- product complex for the gas-phase silylation reaction Al(CH3)2Cl + Si2H6 → Al(SiH3)(CH3)Cl + SiH3CH3, singlet: r²SCAN-D4//ωB97X-D3(BJ) (remark: not checked against measurements) H_rel (298 K, separated reactants as zero) -23.0 kJ mol⁻¹
- amorphous SiO2 between TaN(001) electrodes with 4.0 more O per nm², O atom (bonded to 2 Si at 1.70 Å and 1 Ta at 2.72 Å; 2.6 Å into the amorphous SiO2 from the electrode's outer plane) in a stack: LAK ΔSCF on r²SCAN geometries (remark: atoms' shifts narrowly missed their lab check; one small model of the interface; the oxide's binding energies are probably too high) E_B(O 1s) relative to E_F, calibrated to one measured peak 532.97 eV
- amorphous Si4O5N2, reaction Si-N + HF → Si-F + H-N of one molecule with one Si-N bond, at one 1.62 Å bond picked for a low transition state, with the attacked Si bonded to 4 N, and the leaving N to 2 Si at an angle of 142° to the bond: r²SCAN+rVV10 (remark: this method missed its lab check on reaction energies; a learned potential made the glass; the attacked bond doesn't fully break) Gibbs free energy of reaction at 25 °C with each gas at 1 bar -1.11 eV, Gibbs free energy of reaction at 400 °C with each gas at 1 bar -0.52 eV, Gibbs free energy of reaction at 900 °C with each gas at 1 bar 0.25 eV
- amorphous InGaZnO_x (In/Ga/Zn molar ratio 5/1/3), Ga atom (bonded to 4 O; 2.59 Å from the defect) at interstitial H (charge -1; as a hydroxyl; nearest metals Ga at 2.4 Å, Ga at 2.6 Å, Zn at 2.6 Å, In at 2.7 Å and In at 2.8 Å): DFT (r2SCAN) (remark: not checked against measurements; a learned potential made the glass; it may ionize in a larger cell; metals trap two of the electrons, and in HSE06 such forms are almost never as stable as charge +1; includes a lasting rearrangement of the glass; without the cell's charged background, about 0.2 eV higher per unit of positive charge; with the core hole its sign may differ) initial-state contribution to the Ga 1s binding energy shift from the average over Ga atoms in the defect-free film 0.44 eV, initial-state chemical shift of the Ga 1s XPS binding energy from the same atom's defect-free value 0.43 eV
- gas-phase protolysis Rh(Me-amd)(CO)2 + CH3OH → Rh(CH3O)(CO)2 + HMe-amd, HMe-amd: N,N'-dimethylacetamidine, Me-amd: N,N'-dimethylacetamidinate: r²SCAN-D4//ωB97X-D3(BJ) (remark: the same calculation in ωB97M-V missed its lab check on activation energies; the saddle lies below the separated products) Δ‡H at 298 K (singlet PES, referenced to separated reactants) 9.7 kJ mol⁻¹
- RhSi (Pnma), free-standing [001] nanowire (d = 0.62 nm), 14 atoms per repeat, as Rh7Si7, 300 K, current along the wire: PBEsol on rescaled r²SCAN geometries (remark: not checked against measurements) ballistic conductance at E − E_F = -0.2 eV 0.704 G₀, ballistic conductance at E − E_F = -0.1 eV 1.06 G₀, ballistic conductance at E − E_F = +0.1 eV 1.34 G₀, ballistic conductance at E − E_F = +0.2 eV 1.35 G₀
- inward diffusion of H at the Si-terminated NiSi2(111) surface, 2.0 H atoms/nm², from its most stable site up to 2.58 Å deep to that 2.58 to 5.16 Å deep, no tunneling: RPBE + harmonic transition-state theory on rescaled rev-vdW-DF2 geometries and vibrations (remark: not checked against measurements) log10 of the rate coefficient in 1/s at 200 °C 6.9, log10 of the rate coefficient in 1/s at 300 °C 8.1, log10 of the rate coefficient in 1/s at 400 °C 8.9
- wurtzite Al0.67Sc0.33N containing 16.7 at.% lanthanum relative to total cations, (0001) film at -2% biaxial strain, one quasi-random Al24Sc16La8N48 cell: DFT (PBEsol) (remark: not checked against measurements) ε_⊥(0) relative to c at fixed strain 14.67, static relative permittivity ε_r along c at constant strain 17.50
- HfO2 with the monoclinic P21/c structure, Co acceptors on 6.25% of the cation sublattice, O-site vacancies (3.12%) providing charge compensation, stress-free, one quasi-random Hf30Co2O62 cell: hybrid DFT (HSE06) tr(ε^S)/3 (static, relative) 16.5, minimum principal value of the static relative permittivity tensor at fixed strain 14.3, middle principal static relative permittivity at fixed strain 17.3, largest principal low-frequency dielectric constant, clamped (fixed strain) 18.0
- Br-precovered Mo(110) (6.2 × 10¹⁴ Br cm⁻²): H2* → 2 H*, 1.12 nm² cell: r²SCAN+rVV10//rev-vdW-DF2 (remark: the same calculation in rev-vdW-DF2 missed its lab check on clean surfaces' barriers) intrinsic activation energy of the surface step, from the adsorbed reactant 0.05 eV, E_a of the reverse step, with the products adsorbed apart as the reference 1.16 eV, TS energy vs. gas-phase reactant -0.36 eV, transition-state energy relative to that on the clean surface, both referenced to the gas phase 0.09 eV
- unsupported 2-cation-layer (100) slab cleaved from ferroelectric o-HfO2 (Pca21), polar axis c, with 2 H2O taken up on each face per 25 Å² cell: PBEsol on r²SCAN+rVV10 geometries (remark: not checked against measurements) relative energy ΔE taking the bulk m-phase (P21/c) and isolated H2O at 0 K as zero -83.4 meV per cation, parent-crystal ΔE vs. bulk monoclinic (P21/c) 60.0 meV per cation
- O interstitial in low-density amorphous InGaZnO4 (4.75 g/cm³), at a site where it rests at charge 0 as a peroxide ion, with O bonded to Zn at 1.92 Å, In at 2.20 Å, and O bonded to In at 2.14 Å, In at 2.31 Å, Fermi level at the conduction band minimum, against ½O2: DFT (r2SCAN) (remark: a learned potential made the glass; not checked against measurements, and a related check on crystals missed; one site in one model; includes a lasting rearrangement of the glass) formation energy in charge state 0 0.57 eV
- the gas-phase reaction SnMe3(NHEt) → SnMe3 + NHEt: PBE0-D3(BJ) (remark: not checked against measurements) bond dissociation energy at 298 K (as an enthalpy) 277.8 kJ mol⁻¹, ΔS_rxn at 298 K and 1 bar 169 J/(mol K)
- pre-reaction complex for the gas-phase abstraction reaction Al(CH3)2Cl + CH3 → Al(CH3)2 + CH3Cl, doublet: PBE0-D3(BJ)//ωB97X-D3(BJ) (remark: not checked against measurements) H_rel (298 K, separated reactants as zero) -33.0 kJ mol⁻¹
- the gas-phase dissociative ionization e⁻ + SnMeEt → SnEt⁺ + CH3 + 2 e⁻: CCSD(T)//ωB97X-D3(BJ) (remark: not checked against measurements) thermochemical onset at 0 K 9.08 eV
- clean GaAs(001)(2×4)-β2, reaction Zn(CH3)2(g) → ZnCH3* + CH3* (dissociative adsorption; ZnCH3 goes to the As atom and CH3 to the Ga atom) at a threefold atom at the trench's edge and the dimer atom that it bears (bare Ga and bare As), 2.55 nm² cell: ωB97M-V//r²SCAN+rVV10 (remark: not checked against measurements) adsorption energy before reaction, E(adsorbed) − E(separated) -0.48 eV, overall reaction energy, from the separated reactants to the product -1.42 eV
- amorphous InGaZnO_x (In/Ga/Zn molar ratio 5/1/6), In atom (bonded to 5 O; 2.49 Å from the defect) at interstitial H (charge -1; as H on metal; nearest metals In at 1.9 Å, Zn at 1.9 Å, Zn at 2.4 Å, In at 2.5 Å and Ga at 3.2 Å): DFT (r2SCAN) (remark: not checked against measurements; a learned potential made the glass; usually not the lowest form at this charge; without the cell's charged background, about 0.2 eV higher per unit of positive charge; with the core hole its sign may differ) initial-state contribution to the In 1s binding energy shift from the average over In atoms in the defect-free film 0.34 eV, initial-state chemical shift of the In 1s XPS binding energy from the same atom's defect-free value 0.00 eV
- amorphous InGaZnO_x (In/Ga/Zn molar ratio 10/1/1), In atom (bonded to 5 O at 2.07 to 2.17 Å) (the lower in coupling of 2 such), defect-free, quenched sample 2: HSE06 on r²SCAN geometries (remark: such values missed their lab check, which had only other elements; a learned potential made the glass) ¹¹⁵In nuclear quadrupole coupling constant (C_Q) 201 MHz
- gas-phase dissociative ionization e⁻ + Te(vinyl)2 → Te(vinyl)⁺ + C2H3 + 2 e⁻: ωB97M-V//ωB97X-D3(BJ) (remark: not checked against measurements) thermochemical onset at 0 K 10.84 eV
- organosilicate glass (SiCOH) with one methyl group to three Si (modelled as Si30C10O55H30), one H2O molecule: transition-state theory on rev-vdW-DF2 on r²SCAN+rVV10 geometries (remark: not checked against measurements; the glass is a bond-switching model; may hold only below about 10^4 Pa; uncertain by an order of magnitude or more; a real film may be far more permeable; in some cells one of the path's saddles is unconfirmed, so the barrier may be too low, or a lower path may be missing) log₁₀[P/(mol m⁻¹ s⁻¹ Pa⁻¹)] for the dilute gas at 25 °C, 5-cell median -17.4
- native oxide of tungsten, modeled as amorphous WO3 with 4.1 OH per nm², reaction O-H* + MoCl5 → O-MoCl4* + HCl at a full inhibitor layer of (dimethylamino)trimethylsilane (bound by SiMe3(NMe2) + H* → SiC3H9* + C2H7N; 2.7 per nm²), 1.46 nm² cell, gas at 10 Pa: transition-state theory on optB88-vdW//r²SCAN+rVV10 (remark: not checked against measurements; from a constrained structure, not a true saddle; may be too low, as electrons probably enter the slab's coarsely sampled conduction band; one patch of a glass that a learned potential made; the true top may be higher; with estimated vibrations) log10(k/s⁻¹) from the adsorbed state at 400 °C -5.3
- surface of dried amorphous SiO2, with exposed Si atoms under strain and 1.4 free OH per square nanometre, C atom (bonded to H, 2 C and N; one of 2 alike) of intact adsorbed SiH3(NiPr2), coverage 0.69 per nm²: PBEsol ΔSCF on r²SCAN+rVV10 geometries (remark: not checked against measurements; one small patch, and a learned potential made the glass; the surface is metastable, as it has a lower form; at best metastable, as a reacted form is lower) core-level C 1s binding-energy shift (relative to C bonded to H, N and 2 C in gaseous SiH3(NiPr2)) 0.49 eV
- LuCu5 (F-43m), r2SCAN structure: DFT (r2SCAN) ballistic conductance per unit area across the (001) plane 0.543 ×10¹⁵ S/m², ballistic conductance per unit area across the (110) plane 0.574 ×10¹⁵ S/m², ballistic conductance per unit area across the (111) plane 0.562 ×10¹⁵ S/m²
- one Li atom on free-standing monolayer 1T-ZrS2 with one S vacancy in the upper face, where it lands from above, in a periodic sheet of 47 atoms: HSE06+rVV10 on r²SCAN+rVV10 geometries (remark: the spin state depends on the k-mesh) highest occupied eigenvalue aligned to the electrostatic vacuum potential on the atom's side -4.85 eV, LUMO energy relative to the vacuum level on the atom's side -4.56 eV
- wurtzite (B4) ZnO with a bare (10-10) surface, Mo atom (in MoO2; bonded to 2 O, and to 3 O of the surface) of the adsorbed product of the step MoO2Cl* → MoO2* + Cl* (earlier: MoO2Cl2 dissociates at its bond to Cl), coverage 0.75 per nm²: r²SCAN ΔSCF on r²SCAN+rVV10 geometries (remark: its lab check passed, but had no case like this; its calibration, in a metal, may not carry over; the product may have lower forms; less sure, as electrons probably drifted into a level that the hole pulls down; functionals disagree widely; less sure for a transition metal in a compound) Mo 3d5/2 XPS peak position on a binding-energy scale zeroed at the adsorbate-free surface's vacuum level and calibrated with one measured line 236.88 eV
- diamond cubic Si (Fd-3m), As on Si's site next to C on Si's site, net spin 1 μB at charge 0 and 0 μB at charge -1: HISS (remark: the pair isn't bound at some charges; this method missed its lab check) (0/1−) level relative to the valence band maximum 1.19 eV, (0/1−) level's depth below the conduction band minimum 0.23 eV
- perovskite cell of 8 BaTiO3 units with 1 of its titanium atoms replaced by hafnium, stress-free, space group R3m, pseudocubic axes a ≤ b ≤ c: DFT (PBEsol) (remark: not checked against measurements; includes local shifts around the defects) average polar displacement of Ti along a 0.103 Å, mean polar displacement Δ_Ti along b 0.103 Å, average c-axis polar displacement of titanium atoms 0.103 Å
- gas-phase dissociative ionization e⁻ + WO2(NMe2) → WO2⁺ + NMe2 + 2 e⁻: ωB97M-V//ωB97X-D3(BJ) (remark: not checked against measurements) thermochemical onset at 0 K 13.13 eV
- gaseous Mo(NtBu)(NH2)2, name: diamido(tert-butylimido)molybdenum: binary-encounter-Bethe (BEB) theory on Hartree-Fock orbitals with an ωB97M-V threshold (remark: not checked against measurements; Hartree-Fock's electronic state may differ from DFT's; a ground state's spin is unsure) total ionization cross section at an incident electron energy of 8 eV 0.613 Å², total ionization cross section at an incident electron energy of 10 eV 1.23 Å², total ionization cross section at an incident electron energy of 12 eV 2.27 Å², total ionization cross section at an incident electron energy of 15 eV 4.48 Å², total ionization cross section at an incident electron energy of 20 eV 9.33 Å², total ionization cross section at an incident electron energy of 30 eV 16.4 Å²
- H3PO4 attack on Si(OH)2F-OH in water with cleavage of the Si-O bond, 3 further explicit waters, etchant at 1 mol/L, associative path: LC-ωPBE-D3(BJ)/SMD//B3LYP-D4 (remark: this method missed its lab check) activation free energy at 25 °C (largest rise from the reactants or any earlier minimum) 46.6 kJ mol⁻¹, log10 of the per-bond transition state theory rate in s⁻¹ at 25 °C in 1 M etchant 4.6
- Cu(111)/Rh(111) interface between fcc Cu and fcc Rh, the lowest in energy of 3 small samples, listed from the bottom up, matched at 13:12 surface cells, strained by up to 1.1%, each crystal's close-packed rows turned from the last one's by 16°, with about 50% of the atoms exchanged at random between the two interfacial planes: DFT (PBEsol) (remark: the same calculation in r2SCAN missed its lab check; the mixing is imposed, and needn't be stable) W_adh for Cu (bottom)/Rh (top), incl. unmixing energy 3.17 J/m²
- Zr_Hf at the 180° domain wall on (110) in polar orthorhombic Hf0.5Zr0.5O2 (space group Pca2_1), with the tetragonal pattern reversed and the polar layers in register, cations ordered in planes that alternate along c, charge 0, defect at (0, 0, 0) of the non-polar parent's cell, one defect per 74 Å² of wall: r²SCAN+rVV10 d_min(Zr) at the lowest-energy domain-wall site 2.05 Å, net Bader charge of Zr at its preferred position at the wall 2.69 e, distance from Zr to its nearest bonded neighbor in the preferred domain 2.04 Å, AIM charge of Zr (Bader partitioning) in the domain of lowest energy 2.69 e